Simulation summary

Q: What does HSE give for interstitial Cl in amorphous In-Ga-Zn-O with an In:Ga:Zn atomic ratio of 3:1:1 (EF − E_CBM = 0, Δμ = 0 with respect to ½Cl₂) (remark: a learned potential made the glass; not checked against measurements)?
A: The standard deviation of the site-dependent formation energy for the charge state q = -1 is 0.35 eV.

Q: What does rev-vdW-DF2 give for the band of the O-H stretch of OH bonded to two Hf (one mode per cell) at the reacting site before the step O-HfCl3* + H2O → O-HfCl2(OH)* + HCl (earlier: HfCl4 binds at O-H and loses Cl as HCl) on HfO₂(-111) (monoclinic, hydroxylated, terminal OH 2.3/nm², bridging OH 2.3/nm²) (cell area 1.3 nm²)?
A: The avg. bond length (stretching bonds) is 0.973 angstrom.

Task: estimate the LAK on r²SCAN geometries result for an O atom (bonded to 2 In, 1 Ga and 1 Zn; 3.56 Å from the defect) at interstitial H (charge -1; as a hydroxyl; nearest metals Zn at 2.5 Å, In at 2.7 Å, Ga at 2.7 Å, Ga at 2.9 Å and Ga at 3.0 Å) in a-InGaZnO (In:Ga:Zn = 2:1:2) (remark: such values missed their lab check; a learned potential made the glass; it may ionize in a larger cell; metals trap two of the electrons, and in HSE06 such forms are almost never as stable as charge +1; includes a lasting rearrangement of the glass).
Answer: NQCC C_Q for ¹⁷O 2.40 MHz

Q: What does transition-state theory on rev-vdW-DF2//r²SCAN+rVV10 give for the reaction [C4H10N]H* + Hf(NMe2)4 → [C4H10N]Hf(NMe2)3* + HNMe2 (Hf(NMe2)4 = tetrakis(dimethylamido)hafnium) at a full inhibitor layer of butylamine (bound by BuNH2 → C4H11N*; 1.7 per nm²), less one molecule per cell, on amorphous Si₃N₄ surface with 4.3 NH₂ nm⁻² and 4.3 NH nm⁻² (1.16 nm² periodic slab, gas held at 10 Pa) (remark: not checked against measurements; its edge-sharing tetrahedra may be unusually reactive; one patch of a glass that a learned potential made; the slab has a lower form; with estimated vibrations)?
A: The log10 of the site-normalized net reaction rate in s⁻¹ at 150 °C, with competing channels neglected is -1.5, the log10 of the site-normalized net reaction rate in s⁻¹ at 250 °C, with competing channels neglected is -2.2 and the log10 of the site-normalized net reaction rate in s⁻¹ at 350 °C, with competing channels neglected is -2.9.

Task: estimate the ωB97M-V without VV10//ωB97X-D3(BJ) result for gaseous CHF=CH (name: 2-fluorovinyl radical) (remark: not checked against measurements).
Answer: rotationally averaged electronic polarisability in the static limit 4.03 Å^3

Task: estimate the HSE result for oxygen-vacancy-assisted migration of oxygen-site nitrogen in rhombohedral AlLaO₃ in R-3c (path: the lowest for long-range travel, charge +1) (remark: rough, as the host's stress is far from linear; a rival form or path lies close; an unconfirmed saddle; not checked against measurements).
Answer: activation volume for migration (positive when the barrier increases with pressure) 3.9 Å^3, biaxial strain sensitivity of the activation energy for migration, (001) plane, tension positive -75 meV/%, (∂Em/∂ε)_min over orientations, uniaxial stress along [100], tension positive -89 meV/% and largest (most positive) strain coefficient of the migration energy among orientations, under uniaxial tension along [100] 26 meV/%

Q: What does harmonic transition-state theory on optB88-vdW//rev-vdW-DF2 give for the reaction Ru(acac)(CO)2* → Ru(acac)(CO)* + CO* on Ru(0001) (acac: acetylacetonate) (remark: the same calculation in rev-vdW-DF2 missed its lab check on barriers)?
A: The log10 of the forward rate coefficient in s⁻¹ at 200 °C is 11.5, the log10 of the forward rate coefficient in s⁻¹ at 300 °C is 12.1, the log10 of the forward rate coefficient in s⁻¹ at 400 °C is 12.5 and the common logarithm of the rate constant of the back reaction in s⁻¹ per site, at 300 °C and unit coverages is 9.8.

Task: estimate the transition-state theory on r²SCAN+rVV10 result for the reaction [C6H5S]* + MoO2Cl2 → Cl* + [C6H5S]MoO2Cl at a full inhibitor layer of benzenethiol (bound by PhSH + OH* → C6H5S* + H2O; 2.7 per nm²), less one molecule per cell, on amorphous Al₂O₃ with 7.2 OH per 100 Å² of surface (1.11 nm² periodic slab, gas held at 10 Pa) (remark: not checked against measurements; one patch of a glass that a learned potential made; the slab has a lower form; with estimated vibrations).
Answer: kB T² d ln k_des/dT for the gaseous product at 400 °C 0.69 eV, log10(ν_des / s⁻¹) of the gaseous product at 400 °C 18.3 and log10[k_des(product) (s⁻¹)] at 400 °C 13.1